DFT-r2SCAN run on orthorhombic LuSi (space group Cmcm) finished: softest optical mode frequency at q = 0 (negative if unstable) = 111.7 cm⁻¹
DFT (LDA) run on cubic ScPdNi₄ (space group F4̄3m), +1.5% uniaxial deformation along [110] finished: electronic DOS in a window of about ±0.2 eV centered on the Fermi energy = 1.187 states/eV per atom, strain energy E_s = 2.134 meV per atom, uniaxial stress (+ tensile, − compressive) = 3.678 GPa
PET-OMat-S (machine-learned potential) run on orthorhombic ZrTa₃Si₂ (space group Fmm2) (remark: without LO-TO splitting) finished: ω_max(Γ) = 400 cm⁻¹
DFT-r2SCAN run on tetragonal CdSiN₂ (space group I4̄m2), constrained to the CdCN₂ lattice finished: mean NN distance = 1.677 angstrom, average distance from the Si site to its 2 nearest neighbors = 1.552 angstrom
DFT-PBEsol run on tetragonal K₅AuO₂Te (space group P4/mmm) finished: hole eff. mass (directional harmonic avg.) = 1.840 m_0, isotropic shear modulus μ (Hill approximation) = 11.79 GPa, polycrystalline Young's modulus (Hill) = 30.50 GPa, c11 = 44.85 GPa, c12 = 8.55 GPa
SevenNet-0 (machine-learned potential) run on Pb5HgSe4Te2 (space group P-6m2) finished: formation enthalpy = -0.38 eV/atom
DFT-PBEsol run on HfV3B8 (space group P6/mmm) finished: intrinsic resistivity at 300 K = 10.0 μΩ·cm
DFT-HSE06 run on rhombohedral ordered CdS₀.₂₅Se₀.₇₅ (space group R3m), -2% isotropic strain within the (0001) plane finished: softest optical mode frequency at q = 0 (negative if unstable) = 28.64 cm⁻¹
DFT-HSE06 run on cubic HfPtZn₂ (space group F4̄3m) finished: calculated band gap E_g = 0.00 eV
DFT-PBEsol run on cubic VCr₃ (space group Fm3̄m) finished: mean atomic volume = 11.5 Å³/atom
DFT-HSE06 run on rhombohedral MgCd₃STe₃ (space group R3m) finished: calculated band gap E_g = 1.35 eV
SCAN run on tetragonal LiMgAgTe₂ (space group I4̄m2) (remark: doubtful: it includes the strain energy of another functional's geometry) finished: formation enthalpy = -0.59 eV/atom